{"compound": "ZrTl2Br6", "space_group": "R-3", "method": "r2SCAN+rVV10", "calculated energy gap [eV]": 2.88}
{"compound": "TlAsSe3", "space_group": "P21", "system": "(100)-oriented surface, 14.3 Å thin film", "method": "r²SCAN", "remark": "doubtful: it includes the strain energy of another functional's geometry", "surface energy per unit area [J m-2]": 0.29}